DFT results

formula & case & method & remark & bulk modulus (Voigt–Reuss–Hill average) [GPa] & GH [GPa] \\
\hline
Nb:ZrO2, tetragonal P42/nmc, 12.5% cation-site substitution with 3.12% cation-site vacancies as charge compensation & no applied stress, one SQS realization with cell contents Zr27Nb4O64 & r2SCAN+rVV10 & not checked against measurements; the tetragonal cell is distorted, and is tetragonal only on average & 173 & 54 \\